First-principles data

Nb₅BaO₈ (space group P4/m) by DFT-r2SCAN => density ρ 6.71 g cm⁻³, signed distance to the hull of all other phases (positive above) -3 meV/atom, E_coh per atom 6.79 eV per atom, N(EF) 0.13 per eV per atom
Pb₄RhNa (space group I4/mcm) by DFT-r2SCAN => density ρ 9.77 g cm⁻³, signed distance to the hull of all other phases (positive above) -5 meV/atom, E_coh per atom 3.13 eV per atom, N(EF) 0.31 per eV per atom
Co₃KTe₃ (space group C2/m) by r²SCAN+rVV10 => density ρ 5.43 g cm⁻³, signed distance to the hull of all other phases (positive above) 133 meV/atom, E_coh per atom 3.58 eV per atom
FeNa₂CsAs₂ (space group C2/m) by DFT-r2SCAN => density ρ 3.80 g cm⁻³, E_coh per atom 2.58 eV per atom